r²SCAN ΔSCF gives an O atom (neighbours Ga at 1.84 Å (which has 5 O), Ga at 1.87 Å (5 O), In at 2.09 Å (4 O)) in reduced-density amorphous InGaZnO₄ (ρ = 4.75 g cm⁻³) (quenched, defect-free, sample ID 7) (remark: not checked against measurements; a learned potential made the glass) a XPS chemical shift ΔEb of the O 1s level relative to its mean in the defect-free film of 0.18 eV.
rev-vdW-DF2 gives adsorbed CH₃Cl on Ru(0001) a minimum adsorbate–surface Cl–Ru distance of 2.48 Å, a maximum C–H bond distance in the adsorbate of 1.10 Å and a length of the C–Cl bond in the adsorbed state of 1.82 Å.
LAK ΔSCF on r²SCAN geometries predicts that a Ti atom (bonded to 3 O at 1.99 to 2.10 Å and 3 N at 2.10 to 2.21 Å; 4.0 Å from the defect's centre; 0.4 Å outside the electrode's outer plane) at Al on N's site (in the electrode's outer plane) in a stack of monoclinic HfO₂(010) slab contacted on both sides by TiN(001), with a surplus of 7.5 O atoms nm⁻² (remark: atoms' shifts narrowly missed their lab check; one small model of the interface; includes a wider rearrangement of the stack; atoms move off their sites) has a Ti 2p core-level shift (CLS) referenced to the same atom in the defect-free cell of 0.11 eV.
B2GP-PLYP-D3(BJ)//ωB97X-D3(BJ) predicts that dissociative ionization of gaseous FeO(OH) by electron impact to give FeO + OH⁺ + 2 e⁻ (remark: not checked against measurements; a ground state's spin is unsure) has a thermochemical threshold at 0 K of 17.35 eV.
r²SCAN+rVV10 on rescaled rev-vdW-DF2 geometries predicts that Ir substituting for one Si atom at a depth of 0.3 Å in Ni/Si-terminated NiSi(111) (cell edges b₀ < a₀ < c₀, Ir sits off the site in the optimized structure) (remark: the same calculation in rev-vdW-DF2 missed its lab check on pure metals) has an E_f(Ir_Si) with respect to solid Ir and Si of 1.31 eV and a segregation energy relative to the equivalent site 4.9 Å below the surface (negative if this site is favored) of -0.86 eV.
PBE0-D3(BJ)//ωB97X-D3(BJ) gives the gas-phase dissociation ZrCpCl3 → ZrCl3 + Cp (remark: not checked against measurements) a bond dissociation energy (BDE) at 0 K of 4.17 eV.
LDA on r²SCAN+rVV10 geometries gives a suspended 12-cation-layer-thick TiO₂ membrane cut parallel to the (110) plane of anatase (I41/amd) (nothing adsorbed on either face) (remark: not checked against measurements; these methods wrongly put other TiO2 phases below rutile) an energy difference ΔE relative to the bulk tetragonal rutile (P42/mnm) phase of 340.3 meV per cation and an excess energy of the underlying bulk polymorph over bulk rutile (P42/mnm) of -35.8 meV per cation.
r²SCAN+rVV10 gives GaN in the flat-layer P6_3/mmc-type hexagonal structure (planarity imposed), with Mg on 12.5% and Hf on 12.5% of cation sites (no applied stress, one SQS realization with cell contents Ga₃₆Mg₆Hf₆N₄₈) an average AIM (Bader) charge of Ga of 1.69 e, an average AIM (Bader) charge of Hf of 2.36 e, an average AIM (Bader) charge of Mg of 1.71 e and an average AIM (Bader) charge of N of -1.77 e.
HSE06-D3(BJ)//r²SCAN+rVV10 with a CCSD(T) cluster correction predicts that the etch step (*N)2(*NH)Sn(NH2) + HF(g) + H2O(g) → (*N)2(*NH)SnF + H2O(g) + NH3(g) (HF replacing NH2, with H2O as the proton's relay; Sn in place of the reacting Si atom) on (0001) face of beta-Si₃N₄ carrying 6.0 NH₂ and 6.0 NH groups per square nanometer (cell area 1.50 nm²) (remark: r2SCAN+rVV10 missed its lab check on barriers) has an activation barrier (from an intermediate) of 0.36 eV, a relative TS energy (separated reactants = 0) of -0.64 eV, an activation energy Ea of the reverse reaction from an intermediate of 0.79 eV and an overall Ea (max. rise from any state to a later one, incl. desorption) of 0.90 eV.
HSE06-D3(BJ)//r²SCAN+rVV10 predicts that the reaction Hf(CH3)* + 3 Cl* → Hf vacancy + HfCl3(CH3)(g) at a top Hf atom (originally bonded to 4 O and 3 Cl) on chlorinated monoclinic HfO2(-111), with 9.2 Cl per nm² (1.31 nm² cell) (remark: not checked against measurements; includes the strain of a crowded layer; may include a rearrangement of the surface) has a desorption energy (E_des) of the etch product of 1.90 eV.
RPBE ΔSCF on r²SCAN+rVV10 geometries predicts that a surface Ru atom (bonded to 6 Al and 4 Ru, and to I of the adsorbate; 0.1 Å above the adsorbate-free surface's top heavy atom; one of 4 alike) beside intact adsorbed SiI4 on clean (110) surface of RuAl (adsorbed at a surface density of 1.00 × 10¹⁴ per cm²) (remark: its lab check passed, but had no case like this; at best metastable, as a reacted form is lower) has a Ru 3d5/2 CLS relative to the substrate component of -0.03 eV.
r2SCAN predicts that Heusler MgNi₂In (Fm3̄m) (remark: not checked against measurements) has a (ħω_p)² of 43.8 eV².